First-principles data

At the r²SCAN+rVV10 level, acetylacetone (enol) adsorbed on bare bixbyite Y2O3(111) (undissociated, 0.52 molecules/nm²) (remark: at best metastable, as a reacted form is lower in r2SCAN+rVV10) shows a shortest bond from adsorbate C to surface Y of 2.67 Å, a shortest bond from adsorbate O to surface Y of 2.31 Å, a shortest bond from adsorbate C to surface O of 1.43 Å, a largest change in C-C bond length on adsorption of 0.147 Å, a largest change in C-O bond length on adsorption of 0.113 Å and a largest change in O-H bond length on adsorption of -0.051 Å.